DFT results

formula; space group; case; method; m_loc(Fe defect), sign relative to the total moment of the cell [Bohr magnetons]
Ag; Fm-3m; Fe on Ag's site; PBEsol; 3.01
Au; Fm-3m, No. 225; substitutional Fe dopant; PBEsol; 3.08
Mo; Im-3m, No. 229; substitutional Fe dopant; PBEsol; 2.30
W; Im-3m, No. 229; substitutional Fe dopant; RPBE; 2.38